Computed values

With transition-state theory on optB88-vdW//r²SCAN+rVV10, we obtain for the reaction [C8H17O3P]H* + Ru(EtCp)2 → [C8H17O3P]Ru(EtCp)* + EtCpH (Ru(EtCp)2 = bis(ethylcyclopentadienyl)ruthenium) at a full inhibitor layer of octylphosphonic acid (bound by OctPO3H2 → PC8H18O3* + ½ H2; 5.4 per nm²) on clean Cu(111) (1.48 nm² cell, gas at 10 Pa) (remark: not checked against measurements; from a constrained structure, not a true saddle; the final products' energy is unknown; with estimated vibrations) a log10 of the site-normalised net rate (s⁻¹) at 150 °C, parallel reactions not considered of -127.0, a log10 of the site-normalised net rate (s⁻¹) at 250 °C, parallel reactions not considered of -102.8 and a log10 of the site-normalised net rate (s⁻¹) at 350 °C, parallel reactions not considered of -86.4.